SevenNet-l3i5 (machine-learned potential) predicts that Ca<sub>2</sub>Ge<sub>3</sub>O<sub>8</sub> (space group C2/m) has an E<sub>form</sub> of -2.16 eV atom⁻¹.
DFT-HSE06 gives Te-site P (next to 2 Mg and 2 Zn) in Zn<sub>3</sub>MgSTe<sub>3</sub> (space group Pm) (on 1 of 12 sublattice sites) a calculated HOMO-LUMO gap of 0.000 eV.